- CH3N(CH3)CH2CNCH3 adspecies on the Si termination of CoSi2(111): rev-vdW-DF2 shortest bond from adsorbate N to surface Si 1.79 Å, shortest bond from adsorbate C to surface Co 1.99 Å, shortest bond from adsorbate C to surface Si 2.01 Å, longest C-N bond length within the adsorbate 1.51 Å, C-C bond length within the adsorbate 1.52 Å